[a mean-field microkinetic model on rev-vdW-DF2 (worse than guessing on published processes)] thermal ALD of CoSi2 on Si-terminated CoSi2(111) from CoCp(CO)2, then SiH3Cl, doses: 10 Pa for 2 s then 100 Pa for 10 s, with 5 s purges (remark: this model missed its lab check; growth from the precursor alone may be false; the model has no sink for the precursor's carbon, so any that stays limits growth; some by-products' volatility is assumed; no growth of CoSi2, with solid C favoured; that may be false, as this functional puts deposition too far uphill): net Co growth per cycle (200 °C) = 0.00 atoms/nm², net Si growth per cycle (200 °C) = 0.00 atoms/nm², net Co growth per cycle (300 °C) = 0.00 atoms/nm², net Si growth per cycle (300 °C) = 0.00 atoms/nm², net Co growth per cycle (400 °C) = 0.058 atoms/nm², net Si growth per cycle (400 °C) = 0.12 atoms/nm²
[a mean-field microkinetic model on rev-vdW-DF2 (worse than guessing on published processes)] thermal ABC-type ALD of CoSi (A = Co(CH2CHCH2)(CO)3, B = Si2Cl6, C = H2) on Co/Si-terminated CoSi(100), doses: 10 Pa for 2 s then 100 Pa for 10 s then 100 Pa for 10 s, with 5 s purges (remark: this model missed its lab check; growth from the precursor alone may be false; the model has no sink for the precursor's carbon, so any that stays limits growth; unlimited, CVD-like growth from an endless supply of gas, off the film's composition, with solid C favoured): net Co growth per cycle (400 °C) = 9.6 atoms/nm², net Si growth per cycle (400 °C) = 2.4 atoms/nm²